Computed values

| compound | space group | functional | result |
|---|---|---|---|
| Mg2In5 | P4/mbm | r2SCAN | plasma frequency ω_p 7.51 eV; root-mean-square Fermi velocity 11.3 ×10⁵ m/s; ρ_0λ product 10.5 ×10⁻¹⁶ Ω m²; lowest plasma frequency ω_p 7.28 eV; largest intraband plasma frequency 7.94 eV; resistivity × MFP along the best axis 9.42 ×10⁻¹⁶ Ω m² |
| Sr4PtAg | C2/c | r2SCAN | ρ × λ (worst axis) 47.0 ×10⁻¹⁶ Ω m² |
| CrN (chromium mononitride) | P-6m2 | r2SCAN | CIELAB lightness 73; a* (CIELAB colour) -1; CIELAB b* (+ yellow, − blue) 1; metric chroma C*_ab 1 |
| MnNi5S | P4/mmm | r2SCAN | average net Bader charge per Mn atom 0.72 e; average net Bader charge per Ni atom 0.00 e; average net Bader charge per S atom -0.72 e |
| delta-europium disilicate | Pnma | r2SCAN | hole effective mass along b 1.6 m_e; c-axis hole effective mass 2.5 m_e; hole eff. mass (a direction) 26 m_e |
| BaAgSe2 | P4/nmm | r2SCAN+rVV10 | Ag 4d PDOS at E_F (states/eV/Ag atom) 0.001; Ba 5d PDOS at E_F (states/eV/Ba atom) 0.039; Se 4p PDOS at E_F (states/eV/Se atom) 0.21 |
| C12H16NiO2S8 | P-1 | r2SCAN+rVV10 | n(O 2p) per atom summed over filled states 4.4; VBM-referenced center of mass of the occupied O 2p partial DOS -3.92 eV; n(S 3p) per atom summed over filled states 4.0; VBM-referenced center of mass of the occupied S 3p partial DOS -2.97 eV |
| C14H6CuN7 | C2221 | r2SCAN+rVV10 | E_f 0.23 eV/atom |